Computed values

The mean spectrum of 8 random O atoms in amorphous In-Ga-Zn oxide (In:Ga:Zn = 3:2:1) (defect-free, quenched sample 7, 1 eV broadening, energy scale calibrated to ZnO's measured peak) was studied in LAK with a full core hole on r²SCAN geometries (remark: not checked against measurements; a learned potential made the glass), where its O K-edge absorption cross section at the 1st of 2 peaks equals 0.93 Mb and its cross section at the 2nd of 2 maxima in the O K-edge NEXAFS equals 0.75 Mb.
The band of the symmetric C-H stretch of CH3 bonded to C (one mode per cell) at the reacting site after the step O-H* + Hf(MeCp)2Me(OMe) → O-Hf(MeCp)Me(OMe)* + MeCpH on α-cristobalite SiO2(101) with 4.9 single silanols per nm² (1.6 nm² cell) was studied in DFT (PBEsol) (remark: the product may have lower forms), where its mean bond distance of the stretching bonds equals 1.104 angstrom.
The band of the bend of OH bonded to two Hf (the 2nd highest in wavenumber of 5 such; one mode per cell) at the reacting site before the step O-HfCl3* + H2O → O-HfCl2(OH)* + HCl (earlier: HfCl4 binds at O-H and loses Cl as HCl) on amorphous HfO2 with 6.7 OH/nm² (simulation cell of 1.2 nm²) was studied in r²SCAN+rVV10 (remark: not checked against measurements; one small patch, and a learned potential made the glass), where its IIR per cell (E ⊥ surface) equals 0.1 km/mol.
Within RPBE//rev-vdW-DF2, the reaction RhCp(CO)2* → RhCp(CO)* + CO* on Rh(211) precovered with 7.9 O per nm² (A = 1.78 nm²) (remark: the layer rearranges into a higher form than its reference, and a lower one may exist; an adsorbate's ring lies on the surface, and has nearly left its metal; the barrier may be too high, as the path starts above the reactants' lowest state; the reactant is unbound in this method, so this means little) is found to have a forward barrier Ea,fwd, referenced to the adsorbed reactant of 0.64 eV.